Calculated properties

monoclinic Ca₂Os₂O₇ (C2) | DFT-r2SCAN | mean Ca Bader volume: 12.0 Å3 | mean Os Bader volume: 10.7 Å3 | mean O Bader volume: 12.8 Å3
monoclinic HfZrBi₄ (P2/m) | r2SCAN+rVV10 | mean Hf Bader volume: 19.9 Å3 | mean Zr Bader volume: 18.8 Å3 | mean Bi Bader volume: 33.2 Å3